r2SCAN+rVV10 gives the band of the symmetric N-C stretch of CH3 bonded to N (3 modes per cell) at the reacting site after the step N-H* + Hf(NMe2)4 → N-Hf(NMe2)3* + HNMe2 on (10-10) surface of AlN with one NH2 group bonded to each outermost aluminum and one hydrogen atom to each outermost nitrogen (slab model with a cell area of 0.9 nm²) (remark: noisy force constants; the product may have lower forms) a Cartesian force constant between the bond's two atoms (along the bond) of 20.1 eV/Å² and a share of the named motion in the band of 67 %. r2SCAN+rVV10 gives the band of the Mo-O stretch of O bonded to Mo and Si (mixed with the Si-O stretch of O bonded to Mo and Si; one mode per cell) at the reacting site after the step O-MoCl4* + SiH4 → O-MoHCl3* + SiH3Cl (earlier: MoCl5 binds at O-H and loses Cl as HCl) on (101) surface of α-cristobalite SiO2 with 4.9 Q³ silanols/nm² (slab model with a cell area of 1.6 nm²) (remark: noisy force constants; the product may have lower forms) a Cartesian force constant between the bond's two atoms (along the bond) of 32.0 eV/Å² and a share of the named motion in the band of 52 %.